Calculations on ZnMgGe₂As₄ in I4̄ with DFT-HSE06 yield a calculated least direct gap of 1.15 eV. With DFT-r2SCAN, we obtain for BeSiAs₂ in Pmc2₁ an electronic permittivity by r2SCAN of 9.62. Calculations on the lithium lutetium zinc telluride LiLuZn₂Te₄ in R3m with DFT-HSE06 yield a least vertical distance from the electrons' band to the next, near its edge, in HSE06, up to 5 eV of 1.63 eV and a limited density-of-states mass of the electrons in HSE06 of 1.42 mₑ. Calculations on (OF2)(CF4) in Cmm2 with HSE06+D3 yield a formation energy of -1.2 eV per atom. With r2SCAN+rVV10, we obtain for the palladium tin sulfide Pd₂SnS₆ in P3̄m1 a shear modulus of 23 GPa and a Young's modulus of 58 GPa. With DFT-r2SCAN, we obtain for intermetallic HfTiNb₂ in F4̄3m a density of 9.02 g/cm³, an energy above competing phases of 79 meV/atom, a cohesive energy of 5.90 eV/atom and a states at Fermi level of 1.19 per eV per atom. With DFT-r2SCAN, we obtain for Au₃Pt₉Zr₉Y₃Sb₁₆ in R3m a calculated Kane energy of the transition across the least direct gap of 0.05 eV. Calculations on Cu6HfTaTe7I in Cm with AMSET without the carriers' screening of phonons (r2SCAN's bands fitted to HSE06's, with spin-orbit coupling) yield a mobility of electrons at 300 K by AMSET of 62 cm²/(V s), a peak power factor with electrons at 300 K by AMSET of 14.5 μW/(cm K²), a Seebeck coefficient with 10¹⁹ electrons per cm³ at 300 K by AMSET of -391 μV/K, a peak figure of merit with electrons at 300 K for an assumed lattice of 0.36, a mobility of electrons at 300 K by AMSET along the second-best axis of 89 cm²/(V s) and a rate at which polar phonons scatter electrons in the pure crystal at 300 K of 15.7 per ps. With Boltzmann equation in PET-MAD, on a structure that the potential relaxed and DFT didn't, we obtain for the lithium copper oxide LiCuO₂ in C2/m (temperature: 300) a mean lattice thermal conductivity at 300 K by the Boltzmann equation in a learned potential of 13.43 W/(m K), a lattice thermal conductivity in its best direction at 300 K by the Boltzmann equation in a learned potential of 30.05 W/(m K), a lattice thermal conductivity in its worst direction at 300 K by the Boltzmann equation in a learned potential of 4.21 W/(m K), a ratio of the best direction's lattice thermal conductivity to the worst's at 300 K by the Boltzmann equation in a learned potential of 7.13, a mean lattice thermal conductivity with one isotope of each element at 300 K by the Boltzmann equation in a learned potential of 13.56 W/(m K) and a mean width of the phonons, as a share of their frequency, at 300 K by the Boltzmann equation in a learned potential of 4.09 %. Calculations on magnesite (MgCO₃) with BSE on r2SCAN yield a linear dichroism of the C K edge of 26.80 Mb and a depth of the C K edge's first peak under the conduction band by the Bethe-Salpeter equation of 6.3 eV. Calculations on the scandium gallium sulfide Sc₂GaS₄ in R3̄m with DFT-r2SCAN yield a calculated band gap of 1.5 eV. With r2SCAN+rVV10, we obtain for the In₄As₃Te(114) surface in I4̄2m a surface energy of 0.5 J/m². With DFT-r2SCAN, we obtain for Sc₄Lu₂SiS₅ in C2/m a net magnetic moment of 0.0 μB per atom. With r2SCAN+rVV10, we obtain for ZnGe₄Te₅ in P3m1 a calculated least direct gap of 1.02 eV. With DFT-r2SCAN, we obtain for TiZr₆N₆H₂ in R3̄m a density of 6.79 g/cm³, an energy above competing phases of 30 meV/atom, a cohesive energy of 6.47 eV/atom and a states at Fermi level of 0.31 per eV per atom. Calculations on intermetallic Ni₃Be₅ in Im3̄m (spin-orbit: if heavy) with linear response in r2SCAN yield an electron-phonon coupling λ of 0.34.